Compound, Symmetry, Case, Theory, Remark, Result, measured
rhombohedral LaFeO3, R-3c, -, DFT (LDA), -, net magnetization 0.64 Bohr magnetons per atom, "LaFeO3 (orthorhombic perovskite, Pnma): saturation moment per atom = 0.0088 μB (single crystal, in a saturating field, weak ferromagnetic moment of canted antiferromagnet)"
β-Si3N4, -, at 3 GPa, DD-RSH-CAM, -, computed bandgap 7.05 eV, Si3N4 (amorphous) at ambient pressure: band gap = 5.0 eV (approximate value)
ZnIn4N4S, R3m, +2% biaxial strain in the (0001) plane, DFT (r2SCAN), -, εzz (z normal to the (0001) plane) -1.281 %, -
HfTiSi, P4/nmm, -, DFT (PBEsol), -, intrinsic resistivity at 300 K 33.7 uOhm cm, -
Hg3AsClI2, Pm, -, hybrid DFT (HSE06), -, me* 0.13 mₑ, -
CsPtO6I, P312, -, DFT (PBEsol), -, static εr 7.5, -
MgCd2HgSe4, I-42m, "+2.4% biaxial strain in the (001) plane, other dimensions held", DFT (PBEsol), without LO-TO splitting, maximum zone-center phonon frequency (no LO-TO splitting) 252 cm-1, -
Ba4P2FBr, P2/m, -, DFT (r2SCAN), -, computed direct band gap 1.266 eV, -
AgAlGeSe4, I-4, -, DFT (PBEsol), -, heat of formation -0.44 eV atom⁻¹, -
β-MoSi2, -, "+2.4% biaxial strain in the (10-10) plane, other dimensions held", BEEF-vdW, -, strain energy 23.75 meV atom⁻¹; mean in-plane stress σ∥ (positive = tensile) 11.34 GPa, -
ordered In0.25Al0.75As, Pm, -, PET-OMAD-S (machine-learned potential), -, volume per atom 24.1 Å³/atom, -
TaRu5Si4, P4/mmm, -, hybrid DFT (HSE06), -, computed bandgap 0.00 eV, -
TaMo2Ga, P4/mmm, -, DFT (PBEsol), -, intrinsic resistivity at 300 K 26.8 uOhm cm, -
B3NP2, Imm2, "+3.6% uniaxial strain along [001], other dimensions held", hybrid DFT (HSE06), -, computed bandgap 1.59 eV, -
Hf2CdN, Cmcm, -, r2SCAN+rVV10, -, computed bandgap 0.00 eV, -
BaAu2PbTe4, I222, on the lattice of BaAu2GeTe4, DFT (PBEsol), doubtful: it relaxed to a cell whose proportions differ from the given one's by over 8%, computed bandgap 0.00 eV, -
CsRb2Ir3S6, Cm, -, DFT (LDA), -, volume per atom 20.4 Å³/atom, -
ordered Rb0.5K0.5CaSb, P4mm, -, PET-OMat-S (machine-learned potential), -, Voigt–Reuss–Hill shear modulus 9.23 GPa; isotropic Young's modulus in the Voigt–Reuss–Hill (VRH) scheme 23.70 GPa; single-crystal elastic constant C11 36.33 GPa; single-crystal elastic constant C12 5.06 GPa; single-crystal elastic constant C13 12.98 GPa; single-crystal elastic constant C33 29.30 GPa, -
BaSe3, C2/m, -, DFT (LDA), -, heat of formation -1.10 eV atom⁻¹, -
AlPbO3, P-31m, -, MS-B86bl, -, computed direct band gap 0.225 eV, -
RbKMg2Sb2, P4mm, -, PET-OMat-S (machine-learned potential), -, incompressibility 20 GPa, -
ordered Ta0.25Nb0.75N, Cm, -, PET-OMAD-S (machine-learned potential), -, Voigt–Reuss–Hill shear modulus 189.8 GPa; isotropic Young's modulus in the Voigt–Reuss–Hill (VRH) scheme 470.2 GPa; maximum phonon frequency at Γ (simulation cell) 584.6 cm-1; isotropic Poisson ratio (VRH) 0.238; polycrystalline longitudinal elastic wave velocity vl 7.425 km/s; polycrystalline transverse sound velocity 4.351 km/s, -
Ca2V2O7, P-1, "+3% uniaxial strain along [010], other dimensions held", DFT (PBEsol), -, static εr 15.7, -
CaMn2NAs, Cmcm, -, SevenNet-l3i5 (machine-learned potential), -, heat of formation -0.62 eV atom⁻¹, -